AlH(CH3)Cl on Al-terminated RuAl(100) by detailed balance with unit sticking on r²SCAN+rVV10//rev-vdW-DF2 (remark: the same calculation in rev-vdW-DF2 missed its lab check on binding energies) → log₁₀ of the desorption rate coefficient in s⁻¹ at 200 °C -7.6, log₁₀ of the desorption rate coefficient in s⁻¹ at 300 °C -3.1, log₁₀ of the desorption rate coefficient in s⁻¹ at 400 °C 0.0
NiAl (space group Pm-3m), Co migration by the vacancy mechanism, on Al's site, paired with a vacancy of Al, rich limits set by the pure elements or spontaneous vacancies, ignoring other compounds by optB86b-vdW on r²SCAN geometries (remark: the same calculation in r2SCAN missed its lab check; an upper bound; diffusion in real samples may be far faster) → diffusion activation energy at the equilibrium vacancy concentration under Ni-rich conditions 2.52 eV, diffusion activation energy at the equilibrium vacancy concentration under Al-rich conditions 3.59 eV
otherwise H-covered 4H-SiC(000-1), reaction SiCl4(g) → SiCl3* + Cl* (dissociative adsorption) at two neighbouring top atoms (bare C and bare C), 0.98 nm² cell by r²SCAN+rVV10 → Bader partial charge of the reacting silicon atom at the transition state 2.93 e, Bader partial charge of the reacting chlorine atom at the transition state -0.67 e
Si–O bond cleavage in SiF3-OB(OH)2 (a borosilicate glass cluster model) by H3PO4 in aqueous solution, 1 M etchant, 3 more waters treated explicitly, associative channel by ωB97M-V/SMD//B3LYP-D4 (remark: this method missed its lab check) → electronic energy of INT3 (adduct) relative to the separated reactants -63.0 kJ mol⁻¹, electronic energy ΔE of transition state 4 (H transfer) with respect to the free reactants -49.7 kJ mol⁻¹, E_rel of intermediate 4 (adduct, electronic energy, zero at isolated reactants) -49.6 kJ mol⁻¹, electronic energy of the fifth transition state relative to the separated reactants (Si-O breaks and H transfer) -45.3 kJ/mol, electronic energy of the exit-channel complex relative to the separated-reactant asymptote -54.1 kJ mol⁻¹
a-In–Ga–Zn–O with cation ratio In:Ga:Zn = 1:2:1, O atom (bonded to 3 Ga at 1.84 to 2.02 Å), defect-free, melt-quenched sample 1 by r²SCAN with semicore states (remark: such values missed their lab check; a learned potential made the glass; the sign means little, as η is near 1) → ¹⁷O quadrupolar coupling constant C_Q 3.40 MHz
hydroxylated α-Al2O3(0001), with 15.3 bridging OH per nm², reaction O-H* + Zr(NEtMe)4 → O-Zr(NEtMe)3* + HNEtMe (first ligand exchange), 1.37 nm² cell by HSE06-D3(BJ)//r²SCAN+rVV10 (remark: not checked against measurements) → E_ads before reaction (negative = bound) -1.50 eV, reaction energy at the most stable site found, from separated reactants to separated products -2.43 eV, reaction energy ΔE, separated reactants → adsorbed products (before desorption) -1.05 eV
gaseous SnOBr2, name: dibromooxotin by ωB97X-D3(BJ) → charge on the Sn atom from Hirshfeld population analysis (HPA) 0.64 e, charge on the O atom from Hirshfeld population analysis (HPA) -0.46 e, Hirshfeld atomic charge of each Br -0.09 e
Ni(cyclo[CCHCHCHCH])(NO) on Ni(111) by optB88-vdW//rev-vdW-DF2 (remark: the same calculation in rev-vdW-DF2 missed its lab check; a ligand is bound by another atom than usual) → formation energy referenced to solid Ni and gas-phase CH4, NH3, H2O and H2 6.98 eV
bare Mo(110) versus amorphous SiO2 with 4.1 OH per nm², initial uptake of tricarbonyl(cycloheptatriene)molybdenum after the inhibitor aniline (100 Pa; a layer with a one-molecule gap in each cell wherever it stays), precursor at 10 Pa by transition-state theory on r²SCAN+rVV10 (no better than guessing on published processes) (remark: this method missed its lab check on sticking probabilities; first steps on ideal surfaces, not a film's selectivity; one patch of a glass that a learned potential made; the slab has a lower form; this approach missed its lab check on selectivity; uptake on Mo(110) may be too high; uptake on SiO2 may be too low) → log10 of the relative uptake rate on Mo(110) versus SiO2 at 150 °C 6.4
electron-attachment-induced OH loss from gas-phase As(OH)3 giving As(OH)2⁻ by r²SCAN-D4//ωB97X-D3(BJ) (remark: not checked against measurements) → thermochemical threshold Eth(0 K) 3.10 eV
AlAu (space group P21/m, No. 11) by TASK (remark: not checked against measurements) → product of resistivity and mean free path along the a axis, (ρλ)_xx, constant-λ model 19.5 ×10⁻¹⁶ Ω m², ρλ product (constant mean free path), yy, along b 15.2 ×10⁻¹⁶ Ω m², (ρλ)_zz, constant mean free path 9.86 ×10⁻¹⁶ Ω m², resistivity–mean free path product ρλ, xz component, constant-λ approximation 0.838 ×10⁻¹⁶ Ω m², direction-averaged ρ₀λ product (constant mean free path approximation) 13.7 ×10⁻¹⁶ Ω m²
5-atom rhodium cluster supported on β-Si3N4(10-10) bearing 4.5 NH2 and 4.5 NH per square nanometre, no reaction with the surface by PBEsol (remark: the same calculation in r2SCAN+rVV10 missed its lab check; may include a change of the surface itself; an atom lies within the surface; the flat form isn't level) → energy of the heaped or upright form less the flat-lying form -2.18 eV
gas-phase dissociation InMe2(iBu) → InMe2 + iBu by ωB97M-V//ωB97X-D3(BJ) (remark: not checked against measurements) → BDE at 0 K 2.62 eV
amorphous SiO2 substrate (OH density 4.1/nm²) after the Mo(NtBu)2(NMe2)2 precursor chemisorbs on O-H* and loses one amido ligand as dimethylamine to leave O-Mo(NtBu)2(NMe2)*, reaction Mo(NtBu)2(NMe2)* + H2 → MoH(NtBu)2* + HNMe2, 1.45 nm² supercell by r²SCAN+rVV10 (remark: not checked against measurements; one patch of a glass that a learned potential made; the slab has a lower form) → energy barrier with respect to the adsorbed state 1.22 eV, ΔE‡ relative to the separated reactants 1.17 eV, energy change of reaction from isolated reactants to adsorbed products -0.18 eV, reaction energy from the separated reactants to the separated products 0.88 eV, gaseous product desorption energy 1.06 eV
Si–N bond cleavage by HF together with H3O⁺ in the silicon nitride cluster model Si(NH2)2F-NHSiH3 in aqueous solution, associative mechanism, 3 additional explicit waters, preformed etchant complex at 1 mol/L by ωB97M-V/SMD//B3LYP-D4 (remark: this method missed its lab check) → relative electronic energy of the pre-reactive complex (separated reactants set to zero) -78.7 kJ mol⁻¹, ΔEel(separated reactants → TS1, Si–F formation + 3 H transfers) -69.4 kJ mol⁻¹, electronic energy of intermediate 1 (adduct) referenced to the infinitely separated reactants -176.5 kJ mol⁻¹, TS2 electronic energy referenced to the free reactants (Si-O bond-forming step) -163.4 kJ mol⁻¹, electronic energy of the addition intermediate Int2 relative to the separated-reactant asymptote -199.6 kJ mol⁻¹, ΔE(TS3, H transfer) relative to isolated reactants -188.4 kJ mol⁻¹
Si(001)-(2×1) with all other surface sites capped by H, reaction SiH2Cl2(g) → SiHCl2* + H* (dissociative adsorption) at the two atoms of one dimer (bare Si and bare Si), 2.36 nm² surface cell by r²SCAN+rVV10 (remark: this method missed its lab check on barriers) → activation energy with respect to the adsorbed reactant 0.11 eV, ΔETS with reactants at infinite separation as reference -0.23 eV, reverse barrier height Eb,rev 2.25 eV, effective energy barrier (largest climb from any state to any later state on the path) 0.11 eV
F interstitial in amorphous In-Ga-Zn-O (In:Ga:Zn = 1:1:2), site of a threefold-coordinated fluoride anion at charge -1, F bound to Zn at 2.10 Å and In at 2.20 and 2.44 Å, EF at the bottom of the conduction band, with respect to ½F2 by DD-PBE0 (remark: a learned potential made the glass; not checked against measurements; one site in one model) → formation energy in charge state -1 -3.84 eV
the gas-phase reaction Al(CH3CH(CH2)CH3)2F → Al(CH3CH(CH2)CH3)(CH3)F + CH3CHCH2 by transition-state theory on r²SCAN-D4//PBE0-D3(BJ) with Lindemann falloff (remark: the same calculation in ωB97M-V missed its lab check on main-group rates) → log10(k/s⁻¹) at 300 °C and 100 Pa N2 1.1
cyclo[C(CH(CH3)2)CH2CH2CH(CH3)CH2CH2](ads) → cyclo[C(CH(CH3)2)CH2CH2CH(CH3)CH2CH](ads) + H(ads) on Ru(10-11) by rev-vdW-DF2 (remark: this method missed its lab check) → forward activation barrier from the adsorbed reactant 0.07 eV
Ir(111) with adsorbed C2H4 by rev-vdW-DF2 → change in zero-point energy upon adsorption 0.06 eV, Bader charge on the adsorbate (net) -0.10 e, adsorption-induced work function shift Δφ for a surface area of 1.03 nm² per adsorbate -0.42 eV, top harmonic vibrational frequency of the adsorbed species 3033 cm-1
CH2NH* → CH2* + NH* on Mo(110) by harmonic transition-state theory on optB88-vdW//rev-vdW-DF2 (remark: the same calculation in rev-vdW-DF2 missed its lab check on barriers) → log10(k1/s⁻¹), forward step, T = 200 °C 6.3, log10(k1/s⁻¹), forward step, T = 300 °C 7.5, log10(k1/s⁻¹), forward step, T = 400 °C 8.4, log₁₀(k_−1/s⁻¹), reverse step, per site with θ = 1 for each reacting adsorbate, T = 300 °C -2.9, log10 of the reactive sticking coefficient at 300 °C 0.0
perovskite SrTiO3 with 1 La for Sr and 1 Na for Sr in 8 formula units, lowest arrangement found, stress-free, space group P-4m2, pseudocubic axes a ≤ b ≤ c, single domain at 0 K and fixed strain by LDA (remark: the same calculation in r2SCAN+rVV10 missed its lab check; functionals disagree over twofold along one direction; functionals disagree on whether it's polar; omits the quantum motion that keeps real SrTiO3 non-polar) → smallest principal static dielectric constant εs,min 283, principal static dielectric constant ε2 (ε1 ≤ ε2 ≤ ε3) 550, highest principal value of the static permittivity tensor 550
InGaZnO4 quenched into the amorphous state at 3 K ps⁻¹, Zn atom (neighbours O at 2.00, 2.03, 2.05 and 2.23 Å; H at 1.79 Å; nearest metal In at 2.93 Å; 1.79 Å from the defect) at interstitial H (charge -1; as H on metal; nearest metals Zn at 1.8 Å, In at 1.9 Å, Zn at 2.5 Å, In at 3.4 Å and Zn at 3.5 Å) by r²SCAN (remark: not checked against measurements; a learned potential made the glass; usually not the lowest form at this charge; includes a lasting rearrangement of the glass; without the cell's charged background, about 0.2 eV higher per unit of positive charge; with the core hole its sign may differ) → initial-state Zn 1s binding energy relative to the average for zinc in the defect-free film 0.45 eV, initial-state zinc 1s core-electron binding energy minus that of the same atom without the defect 0.47 eV
(111) surface of copper with one adatom, reaction Cu* + HCl(g) + pyridine(g) → CuCl(py)(g) + 0.5 H2(g) (py = pyridine) at the added Cu atom (originally bonded to 3 Cu), 1.37 nm² surface cell by rev-vdW-DF2//r²SCAN+rVV10 (remark: not checked against measurements) → ΔE_overall per atom removed -0.84 eV
entrance-channel complex of the gas-phase MoO2Br2 + Si(OH)(CH3)(OSiH3)2 → MoO(OSi(CH3)(OSiH3)2)(OH)Br2 reaction, singlet; second reactant: a molecular model of a silanol beside a methyl; surface modeled: a low-k organosilicate by ωB97M-V//ωB97X-D3(BJ) (remark: not checked against measurements) → ΔH_298 with respect to the isolated reactants -46.7 kJ mol⁻¹
gaseous GeMe3(tBu), name: (tert-butyl)trimethylgermane by ωB97M-V//ωB97X-D3(BJ) → energy of the relaxed cation relative to the cation at the neutral geometry -0.99 eV
dissociative ionization of gaseous GeBrI3 into GeBrI2 + I⁺ + 2 e⁻ by electron impact by r²SCAN-D4//ωB97X-D3(BJ) (remark: not checked against measurements) → thermochemical threshold Eth(0 K) 12.59 eV
amorphous form of AlOF, reaction Al(TMEDA)* + 3 F* → Al vacancy + AlF3(TMEDA)(g) (TMEDA = tetramethylethylenediamine) at a top Al atom (originally bonded to 4 F and 2 O), rebuilt surface geometry, in-plane cell area 1.39 nm² by rev-vdW-DF2//r²SCAN+rVV10 (remark: not checked against measurements; a state may be metastable; one site of one small amorphous model) → energy to desorb the etch product 4.09 eV
originally adsorbate-free (111) facet of bixbyite In2O3 after an uptake of 0.6 HCl per nm², 1.78 nm² surface cell by r²SCAN+rVV10 (remark: from a provisional projection) → initial-state average ICOHP of the back bonds to In left unbroken, for surface O that gains 1 added H neighbours -4.13 eV, bond-averaged ICOHP for intact back bonds from surface O with 1 added H to neighboring In, after modification -2.62 eV
dimolybdenum nitride (Mo2N) (space group I41/amd, No. 141) by PBEsol (remark: not checked against measurements; the lattice has imaginary phonons at 295 K in one or more functionals) → G/A (ballistic) across (001) 0.910 ×10¹⁵ S/m², G/A (ballistic) across (100) 0.986 ×10¹⁵ S/m², G/A (ballistic) across (110) 0.979 ×10¹⁵ S/m², G/A (ballistic) across (101) 0.980 ×10¹⁵ S/m², G/A (ballistic) across (111) 0.982 ×10¹⁵ S/m², direction-averaged specific Sharvin conductance 0.971 ×10¹⁵ S/m²
surface reaction SiH3I* → SiH3* + I* on the Ni-terminated δ-Ni2Si(100) surface (axes b < a < c) by RPBE//rev-vdW-DF2 (remark: not checked against measurements) → reaction energy relative to isolated adsorbed species, without coadsorbate interactions -0.80 eV
calcium- and niobium-codoped wurtzite GaN, with 4.17% and 2.08% of cation sites occupied, respectively, zero external stress, random alloy modelled by one Ga45Ca2NbN48 SQS, no domain walls by LDA (remark: not checked against measurements) → stiffness coefficient C11 336 GPa, stiffness coefficient C12 136 GPa, stiffness coefficient C13 107 GPa, stiffness coefficient C33 359 GPa, stiffness coefficient C44 87 GPa